| compound | system | functional | distance between Cd and its nearest neighbor O in the 0 charge state [Å] | cadmium displacement from the lattice site in the 0 charge state [Å] |
|---|---|---|---|---|
| alpha-SnO | cadmium atom occupying a tin lattice site | HSE | 2.31 | 0.09 |